{"compound": "vacant O site near the boundary between non-crystalline Al2O3 and non-crystalline SiO2", "system": "z = 4.1 Å into a-Al2O3 (z = 0 at interface 2), bonding neighbors: 3 Al", "method": "r2SCAN", "remark": "one site in one model; a metastable level in HSE06; includes a wider rearrangement of the stack; the carrier is trapped on other atoms nearby; not converged with the cell's size; an unsure charge correction; a lower structure may be missing; the same calculation in HSE06 missed its lab check", "ε(+2/+1) − E_VBM, a-Al2O3 [eV]": 3.48}